Cs2CuAuBr6 (I4/mmm); HSE06; volume per atom: 35.5 Å3/atom
SrMg2Bi2 (C2/m); r2SCAN; volume per atom: 32.1 Å3/atom
Pt2PdGe4 (R-3m); PET-MAD-S 1.6 (machine-learned potential); volume per atom: 17.6 Å3/atom
Zr2Sc4CoBi2 (Amm2); r2SCAN+rVV10; volume per atom: 22.0 Å3/atom
Hf3Zr2Ti2N7 (C2/m); PBEsol; volume per atom: 11.0 Å3/atom
Hf2In5 (P4/mbm); r2SCAN; volume per atom: 23.2 Å3/atom
Ti5S4 (I4/m); PET-OMAD-S (machine-learned potential); volume per atom: 15.9 Å3/atom
CaMgTi4O8 (Amm2); r2SCAN; volume per atom: 10.2 Å3/atom